Calculated properties

DFT-r2SCAN run on orthorhombic Ba4Ru3O10 (Cmce) finished: current spin polarization P (maximized over direction) = 0.0 %, largest altermagnetic band splitting = 0.00 eV, mean altermagnetic band splitting = 0.000 eV, energy gain of the most stable altermagnetic configuration over the lowest non-altermagnetic one = -71.5 meV per magnetic atom
DFT-r2SCAN run on monoclinic LiRuF4 (P2_1/c) finished: current spin polarization P (maximized over direction) = 0.0 %, largest altermagnetic band splitting = 0.00 eV, mean altermagnetic band splitting = 0.000 eV, energy gain of the most stable altermagnetic configuration over the lowest non-altermagnetic one = -7.3 meV per magnetic atom
DFT-r2SCAN run on monoclinic Rb2IrO3 (P2_1/m) finished: current spin polarization P (maximized over direction) = 0.0 %, largest altermagnetic band splitting = 0.00 eV, mean altermagnetic band splitting = 0.000 eV
r2SCAN+rVV10 run on tetragonal Na4TiFe2As4 (I-42m) finished: current spin polarization P (maximized over direction) = 0.0 %, largest altermagnetic band splitting = 0.00 eV, mean altermagnetic band splitting = 0.000 eV, energy gain of the most stable altermagnetic configuration over the lowest non-altermagnetic one = -0.1 meV per magnetic atom
r2SCAN+U run on cubic Ni2SiO4 (Fd-3m) finished: current spin polarization P (maximized over direction) = 0.0 %, largest altermagnetic band splitting = 0.00 eV, mean altermagnetic band splitting = 0.000 eV, energy gain of the most stable altermagnetic configuration over the lowest non-altermagnetic one = -10.6 meV per magnetic atom
DFT-r2SCAN run on tetragonal BaCu3O4 (P4/mmm) finished: current spin polarization P (maximized over direction) = 0.0 %, largest altermagnetic band splitting = 0.00 eV, mean altermagnetic band splitting = 0.000 eV
r2SCAN+rVV10 run on melanothallite (Cu2OCl2) finished: current spin polarization P (maximized over direction) = 0.0 %, largest altermagnetic band splitting = 0.00 eV, mean altermagnetic band splitting = 0.000 eV, energy gain of the most stable altermagnetic configuration over the lowest non-altermagnetic one = -7.0 meV per magnetic atom
r2SCAN+U run on rhombohedral Ba3NiO4 (R3c) finished: current spin polarization P (maximized over direction) = 0.0 %, largest altermagnetic band splitting = 0.00 eV, mean altermagnetic band splitting = 0.000 eV, energy gain of the most stable altermagnetic configuration over the lowest non-altermagnetic one = -0.4 meV per magnetic atom
DFT-r2SCAN run on rhombohedral LiOsF6 (R-3) finished: current spin polarization P (maximized over direction) = 0.0 %, largest altermagnetic band splitting = 0.00 eV, mean altermagnetic band splitting = 0.000 eV
r2SCAN+U run on monoclinic Na2WCl6 (P2_1/c) finished: current spin polarization P (maximized over direction) = 0.0 %, largest altermagnetic band splitting = 0.00 eV, mean altermagnetic band splitting = 0.000 eV, energy gain of the most stable altermagnetic configuration over the lowest non-altermagnetic one = -1.0 meV per magnetic atom
DFT-r2SCAN run on hexagonal MnFeScTe3 (P-6c2) finished: current spin polarization P (maximized over direction) = 0.0 %, largest altermagnetic band splitting = 0.35 eV, energy gain of the most stable altermagnetic configuration over the lowest non-altermagnetic one = 4.5 meV per magnetic atom
r2SCAN+rVV10 run on tetragonal Mn2SbI (P4mm) finished: current spin polarization P (maximized over direction) = 0.0 %, largest altermagnetic band splitting = 0.00 eV, mean altermagnetic band splitting = 0.000 eV, energy gain of the most stable altermagnetic configuration over the lowest non-altermagnetic one = -0.5 meV per magnetic atom